Computed values

Task: estimate the ωB97M-V//ωB97X-D3(BJ) result for the gas-phase dissociative ionization e⁻ + SiCl4(NHMe2) → SiCl4⁺ + HNMe2 + 2 e⁻ (remark: not checked against measurements).
Answer: 0 K thermochemical threshold energy 11.56 eV

Task: estimate the B2GP-PLYP-D3(BJ)//ωB97X-D3(BJ) result for the gas-phase dissociative electron attachment e⁻ + Rh(C5Me5)(CO)2 → Rh(CO)2 + C5Me5⁻ (remark: not checked against measurements).
Answer: 0 K thermochemical threshold energy 2.87 eV

Task: estimate the ωB97M-V//ωB97X-D3(BJ) result for formation of a rearranged CF3S⁺ ion via e⁻ + CF3SH → CF3S⁺ + H + 2e⁻ in the gas phase (parent molecule: trifluoromethanethiol) (remark: not checked against measurements).
Answer: 0 K thermochemical threshold energy 13.15 eV

Task: estimate the B2GP-PLYP-D3(BJ)//ωB97X-D3(BJ) result for the Zn(SH)⁺ + H + 2e⁻ channel in electron ionization of gaseous ZnH(SH) (remark: not checked against measurements).
Answer: 0 K thermochemical threshold energy 11.36 eV

Task: estimate the B2GP-PLYP-D3(BJ)//ωB97X-D3(BJ) result for the F-loss channel forming CFBrCF⁻ in DEA to gaseous C2F3Br (parent molecule: bromotrifluoroethylene) (remark: not checked against measurements).
Answer: 0 K thermochemical threshold energy 2.78 eV

Q: What does CCSD(T)//ωB97X-D3(BJ) give for the H-loss channel forming Ir(CO)2⁻ in DEA to gaseous IrH(CO)2 (remark: not checked against measurements)?
A: The 0 K thermochemical threshold energy is 0.69 eV.

Q: What does PBE0-D3(BJ)//ωB97X-D3(BJ) give for the NSi2H6⁺ (rearranged structure) + SiH⁻ ion-pair channel of electron collisions with SiH(NSi2H6) in the gas phase (remark: not checked against measurements)?
A: The 0 K thermochemical threshold energy is 9.02 eV.

Q: What does r2SCAN-D4//ωB97X-D3(BJ) give for the gas-phase dissociative electron attachment e⁻ + Si(O)Me2 → Si(O)Me⁻ + CH3 (remark: not checked against measurements)?
A: The 0 K thermochemical threshold energy is 1.66 eV.